The point defect Cs_K in K2LiNiF6 (potassium lithium nickel fluoride) (space group Fm-3m) (1 in 6) was studied in DFT (PBEsol) (remark: doubtful), where its substitutional energy equals 0.47 eV. Within HSE06+D3(BJ), the point defect Ge_Te in tetradymite-type Sb2SeTe2 (space group R-3m) (1 in 14) (remark: doubtful: it includes the strain energy of another functional's geometry) is found to have a substitutional energy of 1.41 eV. Within BEEF-vdW, the point defect Al_Zn (site 2 of 3) in Cd3Zn3S2Se4 (space group Cm) (1 in 9) (remark: doubtful: it includes the strain energy of another functional's geometry) is found to have a substitutional energy of 0.46 eV. the Ti-Al-Co-Cu compound TiAlCoCu2 (space group Cmcm) was studied in TM (remark: doubtful: it includes the strain energy of another functional's geometry), where its mixing enthalpy with respect to I4/mmm Ti2CoCu2 and I4/mmm Al2CoCu2 equals -110.4 meV/atom. A (110) slab of Ti-Ta-Mo-Ir compound TiTaMoIr (space group F-43m) (4.4 Å film) was studied in DFT (PBEsol), where its E_vac − E_F equals 4.46 eV. The neutral point defect Li_i in Hf4S3Se4Te (space group Pm) (24-atom cell, from the pure elements) was studied in rVV10, where its formation enthalpy equals -1.43 eV. Ca2TiGeO6 (space group I4/m) was studied in MACE-MPA-0 (machine-learned potential), where its largest normal-mode wavenumber at the simulation cell's Brillouin-zone center equals 785.3 1/cm. Ta5W3 (space group Im-3m) was studied in vdW-DF3-opt2 (remark: doubtful), where its mixing energy relative to W and Ta in the Im-3m structure equals -72.86 meV/atom.